Simulation summary

NaH3N2C2O3 [Cm, No. 8]
functional: PBEsol
lattice constant a: 9.962 Å
lattice constant b: 12.88 Å
lattice constant c: 7.470 Å

VPt2Pd6 (100) [Fmmm, No. 69], film 3.8 angstroms in thickness
functional: PBEsol
surface energy: 2.1 J/m2

Ni6In2SnSb [P-6m2], Pt substituting for Ni (next to 2 In, 6 Ni and 3 Sb), 1 in 24
functional: mBEEF
remark: doubtful: it includes the strain energy of another functional's geometry
substitution energy: 0.3 eV

Y4CS3 [I4/mmm, No. 139], nitrogen substitutional on sulfur (site 1 of 2), 1 of 12 replaced
functional: r2SCAN+rVV10
substitution energy: 1.6 eV

NbWO4 (110) [I41md, No. 109], film 9.8 angstroms in thickness
functional: HISS
remark: doubtful
theoretical band gap: 0.6 eV

AlIn2Ga3PAs5 [R3]
functional: rSCAN
electron effective mass: 0.06 m_e

Hf2NbGe [P4/mmm, No. 123], neutral hafnium-on-germanium antisite defect, 32-atom host supercell, chemical potentials taken from the elemental phases
functional: MACE-MPA-0 (machine-learned potential)
formation energy: 2.1 eV

Li2PdI6, potassium substitutional on lithium in a sheet, 1 of 8 replaced
functional: AM05
theoretical widest gap near the Fermi level: 0.753 eV
theoretical gap between filled and empty levels: 0.753 eV